We ran transition-state theory on RPBE//r2SCAN+rVV10 on the reaction SbH3(g) → SbH2* + H* (dissociative adsorption) at neighbouring atoms of two dimers in one row (bare Si and bare Si) on bare Si(001)-2×1 surface (slab model with a 2.36 nm² lateral cell) (remark: r2SCAN+rVV10 missed its lab check on barriers; a state with two lone dangling bonds may have a lower, spin-polarized form) and found that its log10 of the rate of crossing the barrier in s⁻¹ (from the gas at 1 Torr, per free site, 800 °C) is 2.1 and its log10 of the rate of crossing the barrier in s⁻¹ (from the gas at 1 Torr, per free site, 1000 °C) is 2.2.
We ran transition-state theory on ωB97M-V//r2SCAN+rVV10 on the reaction O-H* + MoOCl4 → O-MoCl4(OH)* (addition across a double bond) on α-cristobalite SiO2(101) with 4.9 single silanols per nm² (1.63 nm² cell) (remark: not checked against measurements; a higher saddle may lie on the way) and found that its log10 of the rate of crossing the barrier in s⁻¹ (from the gas at 1 Torr, per free site, 100 °C) is -3.6, its log10 of the rate of crossing the barrier in s⁻¹ (from the gas at 1 Torr, per free site, 200 °C) is -2.8, its log10 of the rate of crossing the barrier in s⁻¹ (from the gas at 1 Torr, per free site, 300 °C) is -2.3, its log10 of the rate of crossing the barrier in s⁻¹ (from the gas at 1 Torr, per free site, 400 °C) is -1.9, its log10 of the rate constant of crossing the barrier in s⁻¹ (from the adsorbed state, 100 °C) is -3.2 and its log10 of the rate constant of crossing the barrier in s⁻¹ (from the adsorbed state, 200 °C) is 0.1.